## (100) Ga4AlAs5 surface (No. 44), 6.0 Å film
GGA-PBEsol results
ionization energy: 5.10 eV

## EuCd2Sb2 (P-3m1), (0001) surface, 7.4 Å film
HSE06 hybrid DFT results
remark: doubtful
EA: 3.15 eV

## CaLa3Te4 (No. 194), neutral antisite La on the Ca sublattice, 64-atom cell
HSE06 hybrid DFT results
density of electronic states g(E) within roughly 0.4 eV on either side of the Fermi level: 0.499 states/eV per atom

## MgTi4O8 (F-43m), (001) surface, 4.2 Å film
DFT-LDA results
remark: doubtful: it includes the strain energy of another functional's geometry
γ_surf: 0.90 J m-2

## LaRhSb2 (No. 129)
rev-vdW-DF2 results
density of electronic states g(E) within roughly 0.2 eV on either side of the Fermi level: 0.746 states/eV per atom

## PdZn2F6 (P-31m)
PBEsol+DMFT results
long-time d-shell moment in the paramagnet (maximum over sites): 1.868 Bohr magnetons
largest unscreened (instantaneous) d-shell local moment: 1.901 Bohr magnetons

## Sc2HfPd3Ge3 (No. 38)
GGA-PBEsol results
mean atomic volume: 16.6 A^3/atom

## TaPd2 (No. 71)
optB88-vdW results
density of electronic states g(E) within roughly 0.4 eV on either side of the Fermi level: 0.586 states/eV per atom